A15 AlMo3 (space group Pm-3n, No. 223), In dopant on an Al site (InAl), dopant: In, 25% | hybrid DFT (HSE06) | D(E) averaged from about 0.4 eV below to about 0.4 eV above EF: 0.373 states/eV per atom
InNiMg(010) surface (space group Pnma, No. 62), 4.3 Å thick | DFT (r2SCAN) | electron work function: 3.8 eV
Sr2Pd4GeAs3 (space group P-4m2), neutral Pd vacancy (site 3 of 3), 30-atom cell, from the pure elements | PET-OMat-S (machine-learned potential) | ΔEf: 1.2 eV
CuFeBr2I2 (space group P1), Te substituting for I (site 1 of 2), 1 in 8 | GAM | calculated largest gap near EF: 0.347 eV | calculated E_LUMO − E_HOMO: 0.347 eV
Zr2Ti3C2N3 (space group C2/m, No. 12), Hf dopant on a Zr site (HfZr), dopant: Hf, 25% | vdW-DF-C09 | D(E) averaged from about 0.4 eV below to about 0.4 eV above EF: 0.320 states/eV per atom
AlGa2BN4 (space group P-42m, No. 111), Si dopant on a B site (SiB), 1 in every 4 substituted | optB88-vdW (remark: doubtful: it includes the strain energy of another functional's geometry) | substitution energy E_sub: 0.7 eV
orthorhombic LaTiO3 (space group Pnma), Mn substituting for Ti, 1 in 8 | hybrid DFT (HSE06) (remark: doubtful: the cells may be in different spin or electronic states, so their differences needn't come from the stated change) | D(E) averaged from about 0.4 eV below to about 0.4 eV above EF: 0.012 states/eV per atom
AgCu3Ba2O4 (space group C2/m, No. 12) | DFT (r2SCAN) | volume: 17 Å^3/atom